Computed values

crystal & case & method & remark & ionisation potential shift relative to the clean slab (measured from the bulk valence band maximum, averaged over the two faces) [eV] \\
\hline
a free-standing (100) film of 6 cation layers cut from polar orthorhombic (Pca21) Hf0.5Zr0.5O2 & polar axis c, Hf and Zr in alternate planes, with 2 H2O taken up on each face per 26 Å² cell & r2SCAN+rVV10 & not checked against measurements; the bare film is only metastable; sensitive to the arrangement of H & -1.63 \\
substrate-free ZrO$_2$ film 6 cation layers thick, cut parallel to the (110) plane of the tetragonal P42/nmc crystal & indexed with a = 3.6 Å, b = 3.6 Å, c = 5.2 Å, coverage of 1 NH$_3$ per 26 Å² on each surface & HSE06 on r2SCAN+rVV10 geometries & not checked against measurements; the bare film is only metastable; it may have no barrier to the lower form; sensitive to the arrangement of H; only metastable & -1.43 \\